Within DFT-PBEsol, Cs2CuAuBr6 (I4/mmm) is found to have a directionally averaged hole effective mass (harmonic mean) of 0.261 mₑ, a polycrystalline shear modulus in the Voigt-Reuss-Hill approximation of 8.43 GPa, a VRH-averaged elastic modulus E of 21.50 GPa, an elastic constant C11 of 31.36 GPa and an elastic constant C12 of 14.47 GPa. Within SevenNet-0 (machine-learned potential), the (001) MnSb2 surface (#205) (d_slab = 9.7 Å) is found to have a specific surface energy of 0.41 J/m². Se substituting for S in Y4SnN2S (P-6m2) (1 in 4) was studied in DFT-r2SCAN, where its a equals 3.589 Å, its unit-cell parameter c equals 13.98 Å, its average bond length at the dopant site (6 nearest neighbors) equals 2.838 Å and its relative change in mean atomic volume equals 0.742 %. Within PBEsol+DMFT, perovskite YTiO3 is found to have a maximum PM-phase persistent d-shell moment of 0.878 μ_B and a largest instantaneous d-electron local moment of 1.332 μ_B. Ba4SnGe3O12 (#1) was studied in DFT-r2SCAN, where its E_f equals -2.46 eV/atom. Within PET-OMAD-S (machine-learned potential), La2AsTe (#166) is found to have a lowest optical phonon frequency at Γ (imaginary shown as negative) of 89.16 cm-1. Within DFT-HSE06, the (110) Zr4Zn3Al surface (#123) (d_slab = 6.5 Å) (remark: doubtful: it includes the strain energy of another functional's geometry) is found to have a specific surface energy of 1.74 J/m². the (100) ZrNbNO3 surface (#4) (d_slab = 14.9 Å) was studied in HISS, where its electron affinity (EA) equals 3.93 eV.